First-principles data

| Crystal | Space group | System | Theory | Electronic DOS in a window of about ±0.2 eV centered on the Fermi energy [states/eV per atom] |
|---|---|---|---|---|
| cubic La6In2C | No. 225 | at 6 GPa | PBEsol | 0.823 |